First-principles data

Q: What does MS-PBEl give for a neutral vacancy on the Zr sublattice in Zr-Ti-Pd compound ZrTiPd (P4/mmm, no. 123) (54 atoms per supercell)?
A: The density of states N(E) averaged over approximately EF ± 0.4 eV is 0.828 states/eV per atom.

Task: estimate the Stillinger-Weber (force field) result for Cd3Hg2S3Se2 (C2).
Answer: Hill shear modulus 30.26 GPa, Young's modulus (Voigt–Reuss–Hill average) 77.66 GPa, Voigt-Reuss-Hill Poisson ratio ν_VRH 0.283, longitudinal acoustic velocity (polycrystalline average) 3.977 km s⁻¹, polycrystalline transverse sound velocity 2.188 km s⁻¹ and Debye temperature from elastic constants 244.8 K